First-principles data

CH3N(CH3)CH2CHN(CH3)CH3 on Si-terminated NiSi2(111) by rev-vdW-DF2 (remark: this method missed its lab check) => E_form (ref. CH4(g), NH3(g), H2(g)) 4.74 eV
O at an interstitial site in amorphous InGaZnO4 formed by cooling at 3 K/ps, at a site where it rests at charge 0 as a peroxide ion, with O bonded to Ga at 2.06 Å, In at 2.37 Å, In at 2.44 Å, and O bonded to Ga at 1.86 Å, In at 2.44 Å, Fermi level at the conduction band minimum, against ½O2 by HSE06 (remark: a learned potential made the glass; not checked against measurements, and a related check on crystals missed; a single hole may be bound too weakly; one site in one model) => defect formation energy, q = -1 0.39 eV
COH adsorbed on the Mo(110) surface by optB88-vdW//rev-vdW-DF2 (remark: the same calculation in rev-vdW-DF2 missed its lab check) => E_form (ref. CH4(g), H2O(g), H2(g)) 0.92 eV
SiH2CH3 on the mixed cobalt/silicon-terminated CoSi2 (110) surface by r2SCAN+rVV10//rev-vdW-DF2 (remark: the same calculation in rev-vdW-DF2 missed its lab check) => E_form (ref. CH4(g), SiH4(g), H2(g)) -1.08 eV
RhHF5 adsorbed on the Rh(111) surface by optB88-vdW//rev-vdW-DF2 (remark: the same calculation in rev-vdW-DF2 missed its lab check) => formation energy relative to Rh(s), HF(g) and H2(g) 1.85 eV
PF adsorbed on the Co(0001) surface by rev-vdW-DF2 (remark: this method missed its lab check) => E_form (ref. HF(g), PH3(g), H2(g)) -1.92 eV
intact N2 molecule in the interstitial space of amorphous In–Ga–Zn oxide (In/Ga/Zn = 3/2/1), next to a cavity, relaxed structure at charge 0: N2 molecule bound to In through one N at 2.63 Å, other N not metal-bound, EF at CBM, vs. N2(g) by HISS (remark: a learned potential made the glass; not checked against measurements; without dispersion; one site in one model) => defect formation energy, q = 0 1.14 eV
CH2 adsorbed on Ir(111) with a precoverage of 7.8 CO nm⁻², A = 1.03 nm² by rev-vdW-DF2 (remark: this method missed its lab check on clean surfaces; the layer rearranges into a higher form than its reference, and a lower one may exist) => formation energy ΔEf with respect to gaseous CH4 and H2 1.05 eV